Calculated properties

Compound & Symmetry & Case & Method & Result \\
\hline
Cr$_3$Ir & Pm$\bar{3}$n & Zn$_{\mathrm{Ir}}$, substituted fraction x = 1/8 & r2SCAN & electronic density of states near the Fermi level (within about 0.4 eV) 1.206 states/eV per atom \\
RaAgPoF(100) slab & P4/nmm & 9.4-Å-thick slab & PBEsol & conduction band minimum below the vacuum level 2.9 eV \\
TaAu$_5$(100) slab & C2/m & 11.9-Å-thick slab & HSE06 & WF 4.4 eV \\
La$_2$HfO$_5$ & Cmcm & - & r2SCAN0 & theoretical widest gap in the density of states around E$_F$ 5.987 eV; theoretical gap between the highest occupied and lowest unoccupied levels 5.987 eV \\